Relaxed structures from a DFT study of the ligand transfer F* + Si(CH3)3(NMe2) → NMe2* + SiF(CH3)3, which hands NMe2 to a top Hf atom (originally bonded to 6 F) on HfF4(100)

They can include metastable forms and reference structures, such as a clean host or a free molecule. Learned potentials proposed many of the starting structures, and made any amorphous part.

A slab (C5F128H15Hf32NSi), relaxed in r2SCAN+rVV10 with the first 54 atoms held:
182
Lattice="12.5099 0 0 -3.1301 12.1119 0 0 0 30" pbc="T T F"
F 6.862 3.337 6
F -0.847 4.198 6.009
F -0.958 9.393 6
F 3.844 10.254 6.009
F 12.185 1.041 6.611
F 3.534 3.062 6.595
F 4.365 7.097 6.611
F 8.224 9.118 6.595
F 9.27 5.714 6.898
F 1.45 11.769 6.898
F 7.005 0.626 7.086
F -0.815 6.682 7.086
F 9.272 3.13 7.294
F 1.452 9.186 7.294
Hf 7.364 2.529 7.61
Hf 10.753 4.718 7.566
Hf -0.456 8.585 7.61
Hf 2.933 10.774 7.566
F 1.586 2.205 8.095
F 6.276 8.261 8.095
F 4.196 5.037 8.199
F 8.885 11.093 8.199
F 5.468 2.561 8.308
F 10.158 8.617 8.308
F 11.482 2.902 8.389
F 3.661 8.958 8.389
Hf -0.117 1.059 8.47
Hf 3.429 3.119 8.461
Hf 4.573 7.115 8.47
Hf 8.118 9.175 8.461
F 7.421 4.031 8.985
F -0.319 5.206 9.028
F -0.399 10.087 8.985
F 4.371 11.262 9.028
F 1.973 4.347 9.243
F 6.662 10.404 9.243
F 10.512 0.708 9.254
F 3.602 1.217 9.28
F 8.157 1.512 9.276
F 6.129 6.044 9.302
F 2.691 6.764 9.254
F 8.292 7.274 9.28
F 0.337 7.568 9.277
F -1.691 12.1 9.302
F 9.638 5.04 9.384
F 1.818 11.096 9.384
F 0.243 1.979 10.409
F 4.248 3.604 10.396
Hf 7.881 5.522 10.368
Hf 1.084 5.927 10.354
F 4.932 8.034 10.409
F 8.938 9.661 10.396
Hf 0.06 11.578 10.368
Hf 5.774 11.983 10.354
F 7.15 0.308 11.4
F 6.281 4.602 11.408
F 2.774 5.4 11.419
F -0.656 6.365 11.425
F -1.53 10.655 11.412
F 7.47 11.457 11.415
F 4.664 0.38 11.508
F 2.291 0.925 11.523
F 9.438 1.506 11.524
F 8.652 3.91 11.458
F 0.609 4.202 11.453
F 9.356 6.458 11.495
F 6.979 6.981 11.513
F 1.617 7.569 11.521
F 0.85 9.97 11.468
F 5.298 10.26 11.451
F 0.005 0.392 12.342
Hf 0.914 2.273 12.335
Hf 4.383 4.427 12.313
F 4.689 6.446 12.345
Hf 5.607 8.329 12.333
Hf 9.078 10.486 12.31
F 2.781 3.085 12.376
F 7.478 9.141 12.361
F 5.166 2.565 12.73
F 11.426 2.571 12.711
F 3.604 8.625 12.723
F 9.862 8.633 12.734
F 10.335 4.752 13.033
Hf 5.973 0.709 13.105
F 7.553 2.072 13.085
Hf 9.432 2.873 13.125
Hf 10.64 6.769 13.114
F -0.265 8.115 13.12
Hf 1.61 8.923 13.131
F 2.526 10.808 13.102
F 0.885 3.626 13.938
F 5.701 4.749 13.906
F 5.597 9.668 13.931
F -2.118 10.832 13.922
F 4.513 11.844 13.906
F 4.025 0.541 13.99
F 9.75 1.009 14.049
F 1.596 1.227 14.047
F 8.089 4.178 14.021
F 3.173 4.909 13.988
F -0.261 5.77 13.985
F 8.717 6.563 13.986
F 1.901 7.021 14.021
F 6.313 7.271 14.011
F 0.273 10.254 14.002
F 7.871 10.969 13.972
F 6.114 1.405 15.037
F 10.196 3.247 15.037
F -1.771 7.524 15.044
Hf 1.415 5.273 15.082
Hf 7.141 5.68 15.087
F 2.344 9.227 15.063
Hf 6.135 11.326 15.078
Hf -0.649 11.755 15.086
F 2.307 3.66 16.042
F 5.392 6.024 16.108
F 0.471 6.85 16.148
F 6.98 9.722 16.058
F 4.501 10.473 16.123
F 8.337 0.758 16.179
F 6.722 3.891 16.169
F -0.147 4.41 16.228
F 8.878 5.207 16.22
F -1.051 9.966 16.161
F 1.117 11.272 16.182
F -2.407 12.012 16.208
F 10.634 0.003 16.432
F 2.827 1.145 16.425
F 7.535 7.246 16.371
F 2.726 6.047 16.494
Hf 6.888 1.996 16.973
F 4.872 2.337 17.027
Hf 10.446 4.11 16.987
Hf -0.971 8.077 16.965
Hf 2.645 10.165 16.98
F 11.34 2.235 17.143
F 9.55 8.535 17.116
F 3.651 8.327 17.182
F 8.763 2.914 17.276
F 10.863 6.142 17.33
F 0.951 8.971 17.275
F 6.226 0.053 17.374
Hf 12.077 0.451 17.849
Hf 2.972 2.768 17.826
Hf 4.198 6.492 17.867
Hf 7.535 8.709 17.866
F 4.316 4.455 18.03
F 1.094 1.808 18.068
F 8.498 10.563 18.143
F 6.034 7.173 18.359
F 6.055 9.734 18.518
F 1.918 4.121 18.692
F 6.803 2.22 18.839
F 10.547 4.072 18.863
F -0.965 8.242 18.851
F 2.693 10.095 18.861
H 1.588 7.632 19.144
F -1.974 11.666 19.079
F 3.543 1.782 19.348
F 11.171 0.783 19.472
F 8.305 8.02 19.451
N 3.367 6.631 19.647
C 2.046 7.125 19.993
H 0.254 9.968 20.148
H 1.392 6.299 20.294
H 0.813 11.648 20.291
H 5.02 5.599 20.468
C 0.15 10.894 20.715
Si -1.601 11.459 20.742
C 4.023 5.953 20.753
H 2.106 7.852 20.81
H 9.848 9.236 20.793
H 1.903 1.763 21.079
H 3.438 5.082 21.076
H 8.675 10.512 21.156
C 9.706 10.186 21.309
H 0.209 1.325 21.39
C 1.246 1.004 21.502
H 4.149 6.63 21.605
H 0.487 10.693 21.736
H 9.841 10.011 22.38
H 1.459 0.94 22.573
